Calculated properties

- (101) surface of α-cristobalite SiO₂ with 4.9 Q³ silanols per nm², reaction O-WF5* + H → O-WF4* + HF (ligand's removal by a hydrogen atom; following O-H* + WF6 → O-WF5* + HF; the grafted W is bonded to one O of the surface), A_cell = 1.63 nm²: r²SCAN+rVV10 ΔZPE‡ relative to the adsorbed pre-reaction complex 0.01 eV, ZPE contribution to the barrier height measured from the separated reactants 0.03 eV, zero-point energy correction to the reaction energy (separated reactants to separated products) 0.16 eV
- (100)-(2×1) Si₀.₅Ge₀.₅ with one H on each dimer atom, etch step (*Ge)2(*SiH)Ge(OH) + H2O(g) → (*Ge)2Ge(OH)2 + *SiH2 (H2O breaking the Ge-Si dimer bond), 1.22 nm² slab cell: r²SCAN+rVV10 (remark: one random arrangement of the alloy) change in zero-point energy from the adsorbed state to the transition state -0.03 eV, ZPE correction to ETS (referenced to separated reactants) 0.05 eV, ΔZPE_ads (before reaction) 0.08 eV, ZPE(product) − ZPE(separated reactants) 0.00 eV
- (001)-(2×1) surface of Si, clean away from the reaction site, reaction CH3* → CH2* + H* (decomposition of an adsorbed fragment; the group's H moves to a surface Si atom that is two bonds from its site, and its C atom bonds to a surface Si atom that is bonded to its site) at the two atoms of one dimer (Si-CH3 and Si-H), in-plane supercell area 2.36 nm²: r²SCAN+rVV10 (remark: a bare dimer is flat rather than buckled in some state) zero-point energy correction to the activation energy -0.19 eV
- β-Si₃N₄(0001) slab capped with 6.0 NH₂/nm² and 6.0 NH/nm², etch step (*N)2SiF2 + HCOOH(g) → (*N)SiF2(OCHO) + *NH (HCOOH breaking the Si-N back bond; once the site has reacted with 1 HF; the site also has a dative bond to *NH2), A_cell = 1.50 nm²: r²SCAN+rVV10 vibrational zero-point correction to ΔE‡ with respect to the pre-reaction adsorption complex 0.04 eV, zero-point vibrational energy (ZPVE) contribution to the transition state energy relative to isolated reactants 0.08 eV, zero-point vibrational energy (ZPVE) correction to the pre-reaction adsorption energy 0.04 eV
- clean adatom-covered Ge(111)-(2×2) surface, reaction AsH3(g) → AsH2* + H* (dissociative adsorption; AsH2 goes to the Ge adatom and H to the Ge rest atom) at an adatom and the nearest rest atom (bare Ge and bare Ge), in-plane supercell area 1.66 nm²: r²SCAN+rVV10 ΔE_ZPE of the intrinsic activation barrier (adsorbed state → TS) -0.07 eV, zero-point vibrational energy (ZPVE) correction to the TS energy, relative to the separated reactants -0.05 eV, zero-point vibrational energy (ZPVE) correction to the adsorption energy of the reactant before it reacts 0.02 eV, ZPE contribution to the overall reaction energy, from the separated reactants to the product 0.05 eV
- hydroxylated α-Al₂O₃(0001) with 15.3 bridging OH/nm², reaction O-H* + MoF6 → O-MoF5* + HF (first ligand exchange), in-plane supercell area 1.37 nm²: r²SCAN+rVV10 zero-point correction to the activation barrier (from an intermediate) -0.03 eV, zero-point vibrational energy (ZPVE) correction to the TS energy, relative to the separated reactants -0.10 eV, zero-point vibrational energy (ZPVE) correction to the adsorption energy of the reactant before it reacts -0.01 eV, zero-point energy correction to the reaction energy from the separated reactants to the separated products -0.10 eV